Calculated properties

CdHgTe2 (cadmium mercury telluride) [#160] / r2SCAN meta-GGA / formation energy per atom -0.38 eV atom⁻¹
Ni3Pt [P-6m2], on the lattice of Ni3Fe / DFT (PBE) / nearest-neighbor distance averaged over all atoms 2.424 Å / avg. NN distance at the Pt site (12 neighbors) 2.556 Å
InGaAlP3 (indium gallium aluminum phosphide) [#44] / MACE-MPA-0 (machine-learned potential) (remark: without LO-TO splitting) / ω_max(Γ) 411 cm-1
ZnHgSeTe [#25], +0.5% biaxial strain in the (100) plane / SevenNet-0 (machine-learned potential) / lowest optical-branch frequency at the BZ center (negative for an imaginary mode) 34.14 cm-1